Computed values

1. anatase TiO2 (I41/amd), Sn on Ti's site, in its lowest form at each charge: HSE (remark: not checked against measurements) relaxation volume in charge state 0 7.4 Å^3, slope of the defect formation energy versus biaxial strain in the (001) plane (tensile positive) for charge state 0 -57 meV/%, ∂E_form/∂ε for [100] uniaxial loading with free lateral relaxation, tensile strain positive, charge 0 -23 meV/%
2. Si-I, Sn-vacancy complex (V_Si–Sn_Si), lowest formation energy configuration for each q: HSE ΔV_rel (q = +1, E_F = E_V) -10.1 Å^3, relaxation volume for q = +1, E_F at the CBM -13.0 Å^3, minimum dE_f/dε over defect orientations for biaxial tensile strain in the (001) plane, q = +1, E_F at the VBM 57 meV/%, biaxial strain coefficient of the defect formation energy ((001) plane, tensile positive), highest value over all orientations, charge state +1, Fermi energy at the valence-band edge 88 meV/%, dE_f/dε for uniaxial stress ∥ [110] (ε > 0 in tension, q = +1, E_F = E_VBM, min. over orientations) -47 meV/%, formation energy change per unit tensile strain under [110] uniaxial stress, highest value over orientations, q = +1, E_F at the valence band maximum 101 meV/%
3. 3C-SiC (F-43m), N-for-C substitution, lowest formation energy configuration for each q: HSE (remark: not checked against measurements) ΔV_rel (q = +1, E_F = E_V) -2.8 Å^3, relaxation volume for q = +1, E_F at the CBM -3.2 Å^3, formation energy shift per percent of tensile biaxial (001) strain, q = +1, at E_F = E_V 55 meV/%, strain sensitivity of the charged-state formation energy at the VBM, q = +1, uniaxial tensile stress along [110], signed per unit tensile strain 29 meV/%
4. TiAl (P4/mmm), one F atom captured by the Al monovacancy, F in 4-fold Ti coordination: r²SCAN (remark: run without spin, though r2SCAN would give the crystal moments; rough, from a coarse k-mesh) relaxation volume -0.4 Å^3